Computed values

Si in Fd-3m, No. 227, arsenic at a substitutional silicon site at the extrinsic stacking fault on the (111) plane, charge +1 / HSE06 on r²SCAN geometries (VASP) (remark: not checked against measurements) / segregation energy (on the site nearest the fault plane, negative if bound): 0.018 eV / segregation energy (on the lowest site near the fault, negative if bound): -0.016 eV
free pair of neutral molybdenum and bismuth atoms, lowest electronic state found, relative to the separate atoms / scalar-relativistic PBE0 (remark: not checked against measurements) / interaction energy (0.4 Å apart): 7922.8 eV / interaction energy (0.45 Å apart): 5541.8 eV / interaction energy (0.5 Å apart): 3985.9 eV / interaction energy (0.6 Å apart): 2214.7 eV / interaction energy (0.7 Å apart): 1293.4 eV / interaction energy (0.8 Å apart): 770.6 eV
amorphous phase of In-Ga-Zn-O with 2:1:1 cation stoichiometry, O atom (bonded to 2 In, 1 Ga and 1 Zn; 2.53 Å from the defect) at an O vacancy (charge 0; the missing O was bonded to 3 In and 1 Ga; nearest metals In at 1.5 Å, In at 1.9 Å, Ga at 2.4 Å, In at 2.8 Å and Zn at 3.2 Å) / HSE06 on r²SCAN geometries (remark: such values missed their lab check; a learned potential made the glass; includes a lasting rearrangement of the glass) / quadrupole coupling C_Q of ¹⁷O: -2.98 MHz
bare wurtzite ZnO(10-10), surface Zn atom (bonded to 3 O, and to N of the adsorbate; 0.2 Å above the adsorbate-free surface's top heavy atom) beside the adsorbed product of the step Hf(NMe2)3* → Hf(NMe2)2* + NMe2* (earlier: Hf(NMe2)4 dissociates at its bond to NMe2), coverage 0.75 per nm² / r²SCAN+rVV10 (remark: the product may have lower forms) / shortest bond length Zn-O: 1.99 Å / longest bond length Zn-O: 2.07 Å / bond length Zn-N (to the adsorbate): 2.08 Å
perovskite SrTiO3 with 1 In for Ti and 1 interstitial H in 8 formula units, lowest arrangement found, stress-free, space group P1, pseudocubic axes a ≤ b ≤ c, single domain at 0 K and fixed strain / DFT-LDA (remark: the same calculation in r2SCAN+rVV10 missed its lab check; the cell is polar, so this may be a frozen ferroelectric's response; omits the quantum motion that keeps real SrTiO3 non-polar) / permittivity between fields of ±1 MV/cm (along b): 89.4 / polarization induced by 1 MV/cm (along b, in the stiffer sense): 7.51 μC/cm² / energy density stored at 1 MV/cm (along b, in the stiffer sense): 3.39 J/cm³ / polarization induced by 1 MV/cm (along b, in the softer sense): 8.15 μC/cm² / energy density stored at 1 MV/cm (along b, in the softer sense): 3.75 J/cm³
CH3CH(CH3)OH adsorbed on Ni(111) / detailed balance with unit sticking on optB88-vdW//rev-vdW-DF2 (remark: the same calculation in rev-vdW-DF2 missed its lab check on binding energies) / log10 of the desorption rate constant in s⁻¹ (200 °C): 8.6 / log10 of the desorption rate constant in s⁻¹ (300 °C): 9.9 / log10 of the desorption rate constant in s⁻¹ (400 °C): 10.8
single Re atom on freestanding pristine monolayer 1T-PtSe2 / RPBE on r²SCAN+rVV10 geometries (remark: not checked against measurements; may not be converged; a trap on the path costs more to leave) / barrier to pass through the sheet from where it lands: 0.05 eV
4H-SiC in P63mc, Mg on Si's site next to a vacancy of C, on the hexagonal site of C and the quasi-cubic site of Si, net spin 1 μB at charge -1 and 0 μB at charge -2, in a metastable form at charge -1 / DD-r²SCAN + one-dimensional multiphonon theory with HSE06 coupling (remark: such values missed their lab check badly, and real capture can be far faster) / direct multiphonon capture cross-section at 300 K (electron capture at charge -1): 3.4e-16 cm²
P2* ⟶ 2 P* on Al3Ta(110) with Al termination / harmonic transition-state theory on optB88-vdW//rev-vdW-DF2 (remark: the same calculation in rev-vdW-DF2 missed its lab check on barriers; the barrier may be too low, as DFT didn't follow the whole path) / log10 of the forward rate constant in s⁻¹ (200 °C): 0.5 / log10 of the forward rate constant in s⁻¹ (300 °C): 2.7 / log10 of the forward rate constant in s⁻¹ (400 °C): 4.3 / log10 of the backward rate constant in s⁻¹ (300 °C, per site at unit coverages): 4.2
gas-phase dissociative ionization e⁻ + Ta(NtBu)(NEtMe)2 → Ta(NtBu)(NEtMe) + NEtMe⁺ (rearranged) + 2 e⁻ / ωB97M-V//ωB97X-D3(BJ) (remark: not checked against measurements) / thermochemical threshold energy at 0 K: 9.12 eV
HF* → F* + H* on F-precovered Rh(111) (13.9 F atoms/nm²), 1.01 nm² cell / harmonic transition-state theory on optB88-vdW//rev-vdW-DF2 (remark: the same calculation in rev-vdW-DF2 missed its lab check on clean surfaces' barriers) / log10 of the reaction probability per collision from the gas (300 °C, if the layer doesn't block it): -22.7
vacant N site near the boundary between Al2O3 and GaN(0001), 1.5 Å into the GaN from interface 1, the Ga face, (0001), of GaN against Al2O3, at a site bonded to 4 Ga / hybrid DFT (HSE06) (remark: one site in one model; one charge is only metastable; not converged with the cell's size; this method missed its lab check; includes rebonding) / vertical level above valence band of GaN (charge -3 to -2): 3.06 eV / relaxation energy after the vertical transition (charge -3 to -2): 1.00 eV / mass-weighted displacement ΔQ between the charge states (-2/-3): 7.5 amu^½ Å